[r2SCAN meta-GGA] tetragonal Ag4Mg2CaSr5 in I4/mmm, No. 139 (remark: without LO-TO splitting): highest optical phonon frequency at Γ = 170 cm⁻¹
[DFT (PBEsol)] rhombohedral InTlNa2F6 in R3, No. 146 (remark: without LO-TO splitting): highest optical phonon frequency at Γ = 456 cm⁻¹
[DFT (PBEsol)] tetragonal ordered Zn0.5Cd0.5O in P4/mmm, No. 123, +1.2% [001] uniaxial strain (remark: without LO-TO splitting): highest optical phonon frequency at Γ = 448 cm⁻¹
[r2SCAN meta-GGA] orthorhombic GaRuZn in Pmmm, No. 47, constrained to the MgRuGa lattice (remark: without LO-TO splitting): highest optical phonon frequency at Γ = 293 cm⁻¹
[r2SCAN meta-GGA] monoclinic HfNa2Cl2Br4 in C2/m, No. 12 (remark: without LO-TO splitting): highest optical phonon frequency at Γ = 289 cm⁻¹
[HSE06 hybrid DFT] trigonal LaSrNaBr6 in P3, No. 143 (remark: without LO-TO splitting): highest optical phonon frequency at Γ = 143 cm⁻¹
[PET-OMat-S (machine-learned potential)] Sn2GeSi5 in P3m1, -1.6% biaxial strain in the (0001) plane (remark: without LO-TO splitting): highest optical phonon frequency at Γ = 448 cm⁻¹
[MACE-MPA-0 (machine-learned potential)] tetragonal ScGeS in P4/nmm, No. 129 (remark: without LO-TO splitting): highest optical phonon frequency at Γ = 255 cm⁻¹